Simulation summary

* triclinic Ga9MgLa10O30 (P-1, no. 2): DFT-r2SCAN Ga 4p electron count per atom (filled states) 0.7, occupied Ga 4p band center relative to the Fermi level -3.40 eV, O 2p electron count per atom (filled states) 4.9, occupied O 2p band center relative to the Fermi level -1.73 eV
* RhZn2Ge2 (C2/m): DFT-r2SCAN Rh 4d electron count per atom (filled states) 8.6, occupied Rh 4d band center relative to the Fermi level -3.15 eV, Zn 3d electron count per atom (filled states) 10, occupied Zn 3d band center relative to the Fermi level -7.62 eV, Ge 4s electron count per atom (filled states) 1.6, occupied Ge 4s band center relative to the Fermi level -8.83 eV
* PtGa2Al6 (Immm): DFT-r2SCAN Pt 5d electron count per atom (filled states) 9.0, occupied Pt 5d band center relative to the Fermi level -5.11 eV, Ga 4s electron count per atom (filled states) 1.0, occupied Ga 4s band center relative to the Fermi level -7.67 eV, Ga 4p electron count per atom (filled states) 2.7, occupied Ga 4p band center relative to the Fermi level -3.96 eV
* Mg3Ni2PtIn3 (P-62m): DFT-r2SCAN Ni 3d electron count per atom (filled states) 9.0, occupied Ni 3d band center relative to the Fermi level -1.50 eV, Pt 5d electron count per atom (filled states) 9.4, occupied Pt 5d band center relative to the Fermi level -3.60 eV, In 5s electron count per atom (filled states) 1.4, occupied In 5s band center relative to the Fermi level -5.94 eV
* monoclinic InPd6Sr2Si (C2/m, no. 12): DFT-r2SCAN Pd 4d electron count per atom (filled states) 9.5, occupied Pd 4d band center relative to the Fermi level -2.89 eV, In 5s electron count per atom (filled states) 1.3, occupied In 5s band center relative to the Fermi level -6.05 eV, In 5p electron count per atom (filled states) 2.3, occupied In 5p band center relative to the Fermi level -2.45 eV
* rhombohedral Sn2Au2Pd3 (R-3m, no. 166): DFT-r2SCAN Pd 4d electron count per atom (filled states) 9.4, occupied Pd 4d band center relative to the Fermi level -3.22 eV, Au 5d electron count per atom (filled states) 9.7, occupied Au 5d band center relative to the Fermi level -4.40 eV, Sn 5s electron count per atom (filled states) 1.4, occupied Sn 5s band center relative to the Fermi level -7.94 eV
* monoclinic Ni3Y3Si (C2/m, no. 12): DFT-r2SCAN Y 4d electron count per atom (filled states) 2.1, occupied Y 4d band center relative to the Fermi level -2.03 eV, Ni 3d electron count per atom (filled states) 8.9, occupied Ni 3d band center relative to the Fermi level -1.96 eV, Si 3p electron count per atom (filled states) 3.2, occupied Si 3p band center relative to the Fermi level -3.28 eV
* monoclinic Mo2Br8Cl (C2/m, no. 12): r2SCAN+U+rVV10 Mo 4d electron count per atom (filled states) 4.6, centroid of the occupied Mo 4d PDOS (E_VBM = 0) -3.42 eV, Br 4p electron count per atom (filled states) 5.2, centroid of the occupied Br 4p PDOS (E_VBM = 0) -2.14 eV, Cl 3p electron count per atom (filled states) 5.5, centroid of the occupied Cl 3p PDOS (E_VBM = 0) -2.69 eV
* ZnGaAlTe3Se (P1): r2SCAN+rVV10 Te 5s electron count per atom (filled states) 1.7, centroid of the occupied Te 5s PDOS (E_VBM = 0) -10.85 eV, Te 5p electron count per atom (filled states) 4.5, centroid of the occupied Te 5p PDOS (E_VBM = 0) -2.27 eV, Se 4p electron count per atom (filled states) 4.7, centroid of the occupied Se 4p PDOS (E_VBM = 0) -2.87 eV
* rhombohedral Sc2GeS (R-3m, no. 166): DFT-r2SCAN Sc 3d electron count per atom (filled states) 1.8, occupied Sc 3d band center relative to the Fermi level -2.51 eV, Ge 4s electron count per atom (filled states) 1.4, occupied Ge 4s band center relative to the Fermi level -8.26 eV, Ge 4p electron count per atom (filled states) 3.3, occupied Ge 4p band center relative to the Fermi level -1.78 eV
* cubic Cu6Ag6Sb4SeS12 (I-43m, no. 217): DFT-r2SCAN Sb 5p electron count per atom (filled states) 2.6, Se 4p electron count per atom (filled states) 5.0, occupied Se 4p band center relative to the Fermi level -3.23 eV, S 3p electron count per atom (filled states) 4.8, occupied S 3p band center relative to the Fermi level -3.65 eV
* TaV4Sb4 (I4/m): DFT-r2SCAN Sb 5p electron count per atom (filled states) 3.5, occupied Sb 5p band center relative to the Fermi level -3.27 eV
* triclinic C22H18N4O4 (P-1, no. 2): r2SCAN+rVV10 C 2p electron count per atom (filled states) 2.5, centroid of the occupied C 2p PDOS (E_VBM = 0) -5.84 eV, H 1s electron count per atom (filled states) 0.6, centroid of the occupied H 1s PDOS (E_VBM = 0) -7.16 eV, O 2p electron count per atom (filled states) 4.7, centroid of the occupied O 2p PDOS (E_VBM = 0) -4.15 eV
* triclinic V3UO10 (P-1, no. 2): r2SCAN+U U 6d electron count per atom (filled states) 1.6, centroid of the occupied U 6d PDOS (E_VBM = 0) -4.42 eV, U 5f electron count per atom (filled states) 2.6, centroid of the occupied U 5f PDOS (E_VBM = 0) -2.87 eV, V 3d electron count per atom (filled states) 2.8, centroid of the occupied V 3d PDOS (E_VBM = 0) -4.59 eV
* trigonal Mn2EuO8 (P-3m1, no. 164): r2SCAN+rVV10 O 2p electron count per atom (filled states) 4.6, occupied O 2p band center relative to the Fermi level -3.90 eV
* tetragonal Fe4TaTi5 (P4/mmm, no. 123): DFT-r2SCAN Ti 3d electron count per atom (filled states) 2.9, occupied Ti 3d band center relative to the Fermi level -2.29 eV, Ta 5d electron count per atom (filled states) 4.2, occupied Ta 5d band center relative to the Fermi level -1.90 eV, Fe 3d electron count per atom (filled states) 7.0, occupied Fe 3d band center relative to the Fermi level -2.06 eV